DFT results

[optB88-vdW//rev-vdW-DF2] Mo(CH2CHCH2)Cp(CO)2 adsorbed on Mo(321) precovered with 1.8 (Cp) per nm², simulation cell of 1.67 nm² in the surface plane (remark: the same calculation in rev-vdW-DF2 missed its lab check on clean surfaces; an adsorbate's ring lies on the surface, and has nearly left its metal; it may split as it lands; an adsorbed state may be short-lived): change in adsorption energy from the clean surface (positive if weaker) = 0.40 eV
[rev-vdW-DF2] CO2 adsorbed on Ir(211) precovered with 9.1 CO per nm², 1.09 nm² cell (remark: this method missed its lab check on clean surfaces; it binds differently on the clean surface): change in adsorption energy from the clean surface (positive if weaker) = 0.44 eV
[RPBE//rev-vdW-DF2] NH3 on Rh(211) in the presence of preadsorbed EtCp (1.7 ligands/nm²), simulation cell of 1.78 nm² in the surface plane (remark: the same calculation in rev-vdW-DF2 missed its lab check on clean surfaces; the clean surface's cell may differ in width): change in adsorption energy from the clean surface (positive if weaker) = 0.28 eV
[r2SCAN+rVV10//rev-vdW-DF2] adsorbed AlCl3 on a NiAl(110) surface terminated by aluminum and nickel and already carrying 2.4 acetylacetonate ligands per square nanometer, 1.64 nm² cell, acac: acetylacetonate (remark: the same calculation in rev-vdW-DF2 missed its lab check on clean surfaces; the clean surface's cell may differ in width): change in adsorption energy from the clean surface (positive if weaker) = -0.09 eV
[rev-vdW-DF2] HI on the (0001) face of ruthenium precovered by N,N′-dimethylacetamidinate at 3.1 per nm², 1.59 nm² cell, Me-amd: N,N'-dimethylacetamidinate (remark: this method missed its lab check on clean surfaces; an adsorbed state may be short-lived; the clean surface's cell may differ in width; it binds differently on the clean surface): change in adsorption energy from the clean surface (positive if weaker) = 0.48 eV
[optB88-vdW//rev-vdW-DF2] SiH2Cl adsorbed on Si-terminated tetragonal MoSi2(112) precovered with 3.6 (Cp) per nm², simulation cell of 1.65 nm² in the surface plane (remark: the same calculation in rev-vdW-DF2 missed its lab check on clean surfaces; an adsorbed state may be short-lived; the search may have missed a lower arrangement of the layer; the clean surface's cell may differ in width): change in adsorption energy from the clean surface (positive if weaker) = 0.80 eV
[r2SCAN+rVV10//rev-vdW-DF2] Si2H6* on Si-terminated TaSi2(10-12) precovered by N(CH3)2* at 3.9 nm⁻², simulation cell of 1.53 nm² in the surface plane (remark: the same calculation in rev-vdW-DF2 missed its lab check on clean surfaces; an adsorbed state may be short-lived; an adsorbate has partly split; it may split as it lands; it binds differently on the clean surface): change in adsorption energy from the clean surface (positive if weaker) = 1.25 eV
[optB88-vdW//rev-vdW-DF2] AlH(CH3)2 on the Al-terminated (110) surface of Al3Ti precovered with 6.4 I/nm², simulation cell of 1.4 nm² in the surface plane (remark: the same calculation in rev-vdW-DF2 missed its lab check on clean surfaces; the surface itself rearranges; the layer rearranges into a lower form than its reference; an adsorbed state may be short-lived; the layer has a lower arrangement that the search missed; it binds differently on the clean surface): change in adsorption energy from the clean surface (positive if weaker) = 0.39 eV
[rev-vdW-DF2] Al(CH3)2 adsorbed on Al-terminated RuAl(100) precovered with 2.5 Me-amd per nm², 1.61 nm² cell, Me-amd: N,N'-dimethylacetamidinate (remark: this method missed its lab check on clean surfaces; the clean surface's cell may differ in width): change in adsorption energy from the clean surface (positive if weaker) = 0.17 eV
[optB88-vdW//rev-vdW-DF2] Si2Cl6 adsorbed on Si-terminated CoSi2(111) precovered with 3.4 (Cp) per nm², 1.49 nm² cell (remark: the same calculation in rev-vdW-DF2 missed its lab check on clean surfaces; the search may have missed a lower arrangement of the layer; the clean surface's cell may differ in width): change in adsorption energy from the clean surface (positive if weaker) = -0.13 eV
[optB88-vdW//rev-vdW-DF2] Si2Cl6 adsorbed on Si-terminated C54-TiSi2(111) precovered with 3.3 (Cp) per nm², simulation cell of 1.82 nm² in the surface plane (remark: the same calculation in rev-vdW-DF2 missed its lab check on clean surfaces; the clean surface's cell may differ in width): change in adsorption energy from the clean surface (positive if weaker) = -0.16 eV
[RPBE//rev-vdW-DF2] Si2H6 adsorbed on Si-terminated IrSi(011) (axes b < a < c) precovered with 2.5 CH2CHCH2 per nm², 1.57 nm² cell (remark: the same calculation in rev-vdW-DF2 missed its lab check on clean surfaces; it may split as it lands; an adsorbed state may be short-lived; it binds differently on the clean surface): change in adsorption energy from the clean surface (positive if weaker) = -0.05 eV
[optB88-vdW//rev-vdW-DF2] ScCl3 adsorbed on the mixed aluminum/scandium-terminated (111) face of Al3Sc already covered with 8.6 CH3 species per square nanometer, simulation cell of 1.16 nm² in the surface plane (remark: the same calculation in rev-vdW-DF2 missed its lab check on clean surfaces; the layer rearranges into a higher form than its reference, and a lower one may exist; it binds differently on the clean surface): change in adsorption energy from the clean surface (positive if weaker) = 1.39 eV
[rev-vdW-DF2] SiH2I2 adsorbed on Si-terminated Mo3Si(110) precovered with 3.0 CO per nm², 1.35 nm² cell (remark: this method missed its lab check on clean surfaces; it may split as it lands; an adsorbed state may be short-lived): change in adsorption energy from the clean surface (positive if weaker) = 0.07 eV
[RPBE//rev-vdW-DF2] adsorbed SiH4 on a CoSi(100) surface terminated by cobalt and silicon and already carrying 2.6 acetylacetonate ligands per square nanometer, 1.56 nm² cell, acac: acetylacetonate (remark: the same calculation in rev-vdW-DF2 missed its lab check on clean surfaces; it may split as it lands; the clean surface's cell may differ in width): change in adsorption energy from the clean surface (positive if weaker) = 0.24 eV
[optB88-vdW//rev-vdW-DF2] SiHCl2 on iPr-amd-precovered Ni/Si-terminated NiSi(111) (1.3 iPr-amd/nm²), 1.54 nm² cell, iPr-amd: N,N'-diisopropylacetamidinate (remark: the same calculation in rev-vdW-DF2 missed its lab check on clean surfaces; the clean surface's cell may differ in width): change in adsorption energy from the clean surface (positive if weaker) = 0.00 eV